DFT results

According to r²SCAN, Hg2Zn4S3Se3 (No. 156) (-2% uniaxial strain parallel to [0001]) has a calculated min. direct gap of 0.989 eV.